Calculated properties

formula, symmetry, theory, result
OsNi2Ta, No. 59, DFT (r2SCAN), formation energy from the elements -0.24 eV per atom
ZrHf3BN3, No. 221, DFT (r2SCAN), magnetization M 0.00 Bohr magnetons per atom